Calculated properties

| Compound | Symmetry | System | Theory | Remark | Result |
|---|---|---|---|---|---|
| Zr-O cleavage reaction in the wet etch of Zr silicate by aqueous HF2⁻ (model cluster Zr(OSiH3)2(OH)-OSiH3) | - | 3 extra explicit H2O, [etchant] = 1 M, incoming ligand coordinates to the metal first | ωB97M-V/SMD//B3LYP-D4 | this method missed its lab check; includes the metal's uptake of water; the metal may hold too few waters; forms with a further bridge, which can be much lower, were left out | ΔEel(separated reactants → reactant complex) -127.4 kJ mol⁻¹; ΔE_TS1 for Zr–F bond formation and Zr–O bond cleavage vs. separated reactants -93.1 kJ mol⁻¹; electronic energy of the 1st intermediate (target bond intact, non-water ligand added to the metal) minus the sum of the electronic energies of the isolated reactants -159.2 kJ mol⁻¹; electronic energy of the second transition state relative to the separated reactants (Zr-F forms and Zr-O breaks) -130.8 kJ/mol; IM2 electronic energy vs. isolated reactants (non-water ligand added to metal, target bond unbroken) -192.0 kJ mol⁻¹; ΔE(TS3, H transfer) relative to isolated reactants -147.4 kJ mol⁻¹ |
| Si0.5Ge0.5(100)-(2×1), with one H on each dimer atom | - | recoil ejection of GeH from the surface, kick along the outward normal to the group GeH as a whole, which has 3 Ge-Si bonds to the surface and whose Ge lies 1.49 Å below the highest atom, 1.22 nm² cell at 0 K, one trajectory after a recoil of 9.832 eV | r²SCAN molecular dynamics | - | ΔE_pot at 113.13 fs 6.76 eV; ΔE_pot at 141.83 fs 7.02 eV; ΔE_pot at 176.63 fs 7.18 eV |
| Rh | Fm-3m | step along [1-10] on the (110) surface, unreconstructed, one layer high, from the vicinal (5 5 -1) surface with terraces 9.4 Å wide | DFT-PBEsol | the same calculation in r2SCAN+rVV10 missed its lab check; not converged with the slab's thickness or the k-mesh | formation energy per step-edge period -2 meV; step energy per unit length -0.7 meV/Å |
| bare Ni(111) | - | surface Ni atom (bonded to 9 Ni, and to N of the adsorbate; 0.1 Å above the adsorbate-free surface's top heavy atom; one of 2 alike) beside the adsorbed product of the step N2H4 → NHNH2* + H* (N2H4 dissociates at a bond to H), coverage 1.20 per nm² | r²SCAN on r²SCAN+rVV10 geometries | the product may have lower forms | Bader atomic charge q(Ni) in the electronic ground state 0.17 e; net Bader charge of the core-ionized nickel atom, core-hole charge included 0.28 e; ground-state spin moment on the nickel atom 0.77 μB; μ_spin(Ni) with the core hole -0.03 μB |
| Eu-doped polar orthorhombic Hf0.5Zr0.5O2 (Pca2₁) with Eu on 6.25% of cation sites and charge-compensating vacancies on 1.56% of O sites | - | stress-free, one Hf15Zr15Eu2O63 SQS, homogeneous ferroelectric reversal, oxygen shifting across the cation planes via the Pbcm phase | r²SCAN+rVV10 | this method missed its lab check; real films switch at far lower fields | intrinsic coercive field from the maximum slope of the switching path, forward 16.8 MV/cm; intrinsic coercive field from the maximum slope of the switching path, backward 15.8 MV/cm |
| antiferrodistortive O3SrTi | - | molybdenum substituting for titanium, charge -1, spin 3/2, about C4h symmetry, nucleus: Mo with 6 O at 2.02 Å, part of the defect and with the most spin | hybrid DFT (HSE06) | transition-metal guests' couplings missed their lab check; some of the distortion may be the host's own; the orbital term is left out, and may be large | isotropic ⁹⁵Mo hyperfine coupling a 73.8 MHz; anisotropic ⁹⁵Mo hyperfine constant b (A∥ = a + 2b) 0.08 MHz |
| AlInP2 | P-4m2 | nitrogen interstitial defect, atoms exchanged with reservoirs of the pure elements | r²SCAN with HSE06 band edges | a lower state may be missing; not checked against measurements | formation energy ΔEf with the Fermi level at the center of the bandgap 1.68 eV; favoured charge state with the Fermi energy at the middle of the band gap -1 e |
| a 6-layer stack of MoS2 in AbA BcB AbA CaC BcB CaC stacking | - | sites lettered from the bottom, anions in capitals | DFT (LDA) | not checked against measurements | vacuum-aligned VBM (upper-side vacuum) -5.310 eV; conduction band edge with respect to the vacuum level above the slab -4.610 eV |